Calculated properties

Q: What does SevenNet-0+D3(BJ) (machine-learned potential) give for BaMgSe2O6 (R-3)?
A: The bulk elastic modulus is 58 GPa.

Q: What does HSE06 give for Zr2TaSiC4 (P3m1)?
A: The bulk elastic modulus is 173 GPa.

Task: estimate the PET-MAD-S 1.6 (machine-learned potential) result for NbVW (Imma).
Answer: bulk elastic modulus 184 GPa

Q: What does PBEsol give for Y2Ni2Cu (Immm)?
A: The bulk elastic modulus is 103 GPa.

Task: estimate the MACE-MPA-0 (machine-learned potential) result for Au2PdCuIn2 (C2).
Answer: bulk elastic modulus 90 GPa

Q: What does PET-MAD-S 1.6 (machine-learned potential) give for BaMgAl2Si (Imm2)?
A: The bulk elastic modulus is 53 GPa.

Q: What does PET-MAD-S 1.6 (machine-learned potential) give for K2Al2SeS3 (P1)?
A: The bulk elastic modulus is 17 GPa.

Q: What does PBEsol give for K2BaO2 (P-3m1)?
A: The bulk elastic modulus is 27 GPa.

Task: estimate the PET-OMat-S (machine-learned potential) result for YSc2GaN4 (Cmmm).
Answer: bulk elastic modulus 174 GPa

Q: What does HSE06 give for MgScSi2 (P4/mmm)?
A: The bulk elastic modulus is 84 GPa.

Task: estimate the PBEsol result for CaLa2Se3 (P-3m1).
Answer: bulk elastic modulus 66 GPa

Task: estimate the GFN1-xTB (tight binding) result for Sn2SiGe (Imm2).
Answer: bulk elastic modulus 68 GPa

Q: What does PET-OMat-S (machine-learned potential) give for In3Al4P6As (R3m)?
A: The bulk elastic modulus is 69 GPa.

Task: estimate the BLYP result for SrZnC2O6 (R-3).
Answer: bulk elastic modulus 76 GPa

Q: What does SevenNet-l3i5 (machine-learned potential) give for MgAg2SnSe4 (P-42m)?
A: The bulk elastic modulus is 44 GPa.

Q: What does LDA give for Cu2ZnSiS2Se2 (Fmm2)?
A: The bulk elastic modulus is 89 GPa.

Task: estimate the PBEsol result for HfPtPdAg (I-4m2).
Answer: bulk elastic modulus 196 GPa

Task: estimate the PET-OMat-S (machine-learned potential) result for Ta2AlSn3 (Fmm2).
Answer: bulk elastic modulus 81 GPa

Task: estimate the PET-OMat-S (machine-learned potential) result for Cr2RuIr5 (I4/mmm).
Answer: bulk elastic modulus 294 GPa

Q: What does PET-MAD-S 1.6 (machine-learned potential) give for Ca3In2Al (P4/mmm)?
A: The bulk elastic modulus is 36 GPa.

Q: What does PET-OMat-S (machine-learned potential) give for Ti2IrGe5 (C222)?
A: The bulk elastic modulus is 119 GPa.

Q: What does PET-OMat-S (machine-learned potential) give for Ca2Ni3 (P-3m1)?
A: The bulk elastic modulus is 39 GPa.

Q: What does HSE06 give for Ta6MoW3 (Amm2)?
A: The bulk elastic modulus is 240 GPa.

Task: estimate the MACE-MPA-0 (machine-learned potential) result for TiPdSi (P-62m).
Answer: bulk elastic modulus 151 GPa